Calculations on MnZn (#221) with DFT (LDA) yield a density of states within about 0.2 eV of the Fermi level of 0.606 states/eV per atom, a mean Fermi velocity of 2.780 10⁵ m/s, a spin polarisation near the Fermi level of -60.99 %, a shear modulus (Hill average) of 59.85 GPa, a Young's modulus (Hill average) of 160.4 GPa and an elastic constant C11 of 184.6 GPa.
Calculations on ordered MoSe₁.₇₅Te₀.₂₅ (#6) with r2SCAN+rVV10 (remark: doubtful: it includes the strain energy of another functional's geometry) yield a formation energy of -0.7 eV per atom.